Calculated properties

| Crystal | System | Functional | Remark | Total cross section for ionization by electron impact at 8 eV [Å²] | Total cross section for ionization by electron impact at 10 eV [Å²] | Total cross section for ionization by electron impact at 12 eV [Å²] | Total cross section for ionization by electron impact at 15 eV [Å²] | Total cross section for ionization by electron impact at 20 eV [Å²] | Total cross section for ionization by electron impact at 30 eV [Å²] |
|---|---|---|---|---|---|---|---|---|---|
| gaseous Hf(MeCp)Me(OMe) | name: methoxo(methyl)(methylcyclopentadienyl)hafnium | binary-encounter-Bethe (BEB) theory on G0W0 levels//ωB97X-D3(BJ) | not checked against measurements | 0.621 | 1.62 | 3.26 | 6.48 | 12.7 | 21.3 |
| gaseous LaBr2 | name: lanthanum dibromide | binary-encounter-Bethe (BEB) theory on G0W0 levels//ωB97X-D3(BJ) | not checked against measurements | 0.713 | 1.34 | 3.12 | 6.27 | 9.92 | 13.7 |
| gaseous Ti(C5Me5)(OMe)3 | name: trimethoxo(pentamethylcyclopentadienyl)titanium | binary-encounter-Bethe (BEB) theory on G0W0 levels//ωB97X-D3(BJ) | not checked against measurements | 0.0128 | 0.864 | 2.64 | 6.89 | 17.0 | 31.4 |
| gaseous Si(OMe)2(OEt) | name: ethoxodimethoxosilicon | binary-encounter-Bethe (BEB) theory on G0W0 levels//ωB97X-D3(BJ) | not checked against measurements | 0.00944 | 0.231 | 0.650 | 2.35 | 6.48 | 12.9 |